CoRhPt4 (space group Cmmm), m/n superlattice, m = 1, n = 1 by PET-OMat-S (machine-learned potential) -> bulk modulus B 211 GPa
LuIrAl2 (space group Cmcm) by MACE-MPA-0 (machine-learned potential) -> isotropic shear modulus μ (Hill approximation) 43.62 GPa, polycrystalline Young's modulus (Hill) 115.6 GPa, highest Γ-point phonon frequency of the simulation cell 328.1 cm^-1, Poisson's ratio from the Hill-averaged bulk and shear moduli 0.326, aggregate compressional wave velocity VP 4.195 km/s, aggregate shear-wave velocity VS 2.133 km/s
AlGaSSe2 (space group Imm2), m/n superlattice, m = 1, n = 1 by PET-OMat-S (machine-learned potential) -> mean atomic volume 28.5 Å³/atom
V6PdPt (space group P-4m2), 2 + 2 superlattice by GGA-PBEsol -> Debye temperature from elastic constants 448.2 K